Computed values

rev-vdW-DF2 run on Hf2ZrPt3Al3 (Amm2) (remark: doubtful: it includes the strain energy of another functional's geometry) finished: mixing energy relative to HfPtAl and ZrPtAl in the P-62m structure = -0.272 meV/atom